compound  space group  method  result
rhombohedral RbPb$_{2}$PuO$_{6}$  R3, no. 146  r2SCAN+U  mean Bader effective charge Q$_{B}$ of Rb 0.86 e; mean Bader effective charge Q$_{B}$ of Pb 1.43 e; mean Bader effective charge Q$_{B}$ of Pu 2.71 e; mean Bader effective charge Q$_{B}$ of O -1.07 e
rhombohedral CaAl$_{2}$O(BO$_{3}$)$_{2}$  R-3c, no. 167  r2SCAN  mean Bader effective charge Q$_{B}$ of Ca 1.66 e; mean Bader effective charge Q$_{B}$ of Al 2.58 e; mean Bader effective charge Q$_{B}$ of B 2.43 e; mean Bader effective charge Q$_{B}$ of O -1.67 e
orthorhombic Mg$_{2}$ZnGa  Amm2, no. 38  r2SCAN  mean Bader effective charge Q$_{B}$ of Mg 1.51 e; mean Bader effective charge Q$_{B}$ of Zn -1.40 e; mean Bader effective charge Q$_{B}$ of Ga -1.62 e
tetragonal Ca$_{2}$TaPt$_{3}$Si$_{4}$  P-4m2, no. 115  r2SCAN  mean Bader effective charge Q$_{B}$ of Ca 1.43 e; mean Bader effective charge Q$_{B}$ of Ta 1.12 e; mean Bader effective charge Q$_{B}$ of Pt -1.89 e; mean Bader effective charge Q$_{B}$ of Si 0.42 e
monoclinic K$_{2}$AcUSe$_{4}$  P2/m, no. 10  r2SCAN+rVV10  mean Bader effective charge Q$_{B}$ of K 0.80 e; mean Bader effective charge Q$_{B}$ of Ac 1.97 e; mean Bader effective charge Q$_{B}$ of U 1.85 e; mean Bader effective charge Q$_{B}$ of Se -1.36 e
In2UBr6  P2_1/c  r2SCAN+U  mean Bader effective charge Q$_{B}$ of In 0.77 e; mean Bader effective charge Q$_{B}$ of U 2.24 e; mean Bader effective charge Q$_{B}$ of Br -0.63 e
monoclinic KTlWS$_{4}$  P2$_{1}$/m, no. 11  r2SCAN+rVV10  mean Bader effective charge Q$_{B}$ of K 0.83 e; mean Bader effective charge Q$_{B}$ of Tl 0.71 e; mean Bader effective charge Q$_{B}$ of W 1.80 e; mean Bader effective charge Q$_{B}$ of S -0.83 e
tetragonal Ba$_{4}$Bi$_{3}$CuO$_{12}$  I4/mmm, no. 139  r2SCAN+U  mean Bader effective charge Q$_{B}$ of Ba 1.61 e; mean Bader effective charge Q$_{B}$ of Bi 2.47 e; mean Bader effective charge Q$_{B}$ of Cu 1.19 e; mean Bader effective charge Q$_{B}$ of O -1.25 e